RPBE on r²SCAN geometries gives the (10$\bar{1}$1) coherent twin boundary in rhenium (P6$_3$/mmc, No. 194) (remark: not checked against measurements) a fault energy per unit area of 357 mJ/m². HSE06 on r²SCAN+rVV10 geometries predicts that rock salt GaN with Ti on 18.8% of the cation sites and compensating vacancies on 6.25% of the cation sites (stress-free, one quasi-random Ga36Ti9N48 cell) (remark: the same calculation in r2SCAN+rVV10 missed its lab check) has an energy relative to the wurtzite phase of 548.4 meV per formula unit. DD-PBE0 gives O-site N in amorphous Ga-Zn mixed oxide ([Ga]:[Zn] = 1:2) (at an O site originally bonded to Zn at 1.96 Å, Zn at 1.97 Å, Zn at 1.99 Å, Zn at 2.00 Å) (remark: a learned potential made the glass; not checked against measurements, and a related check on crystals missed; one site in one model) a (-1/+1) transition level below the conduction band of 2.02 eV and a (-1/+1) transition level above the valence band of 2.11 eV. optB88-vdW//rev-vdW-DF2 gives the reaction [CH3][N]1[SiH]2[N]([CH3])[C]12[CH3]* → cyclo[C(CH3)N(CH3)SiHN(CH3)]* on Ir(111) (remark: not checked against measurements; a pose with a barely broken bond is lower) a reaction energy relative to isolated adsorbed species, without coadsorbate interactions of -0.59 eV.